Simulation summary

| Formula | Symmetry | System | Functional | Remark | Result |
|---|---|---|---|---|---|
| WReO6 | P4/mmm | neutral O vacancy (next to 1 Re and 1 W), 32-atom cell | DFT-PBE | - | density of electronic states g(E) within roughly 0.4 eV on either side of the Fermi level 0.247 states/eV per atom |
| Pd2Pt4Ge3 | Amm2 | - | DFT-PBE | doubtful: it includes the strain energy of another functional's geometry | E_f -0.4 eV per atom |
| zincblende scandium nitride | - | Sc-site Cd, 1 in 16 | DFT-PBE | - | total magnetization of the cell 0.999 Bohr magnetons; maximum atom-resolved spin moment 0.095 Bohr magnetons |
| zincblende cadmium oxide | - | (110) facet, 10.8 Å film | DFT-r2SCAN | - | electron affinity 5.3 eV |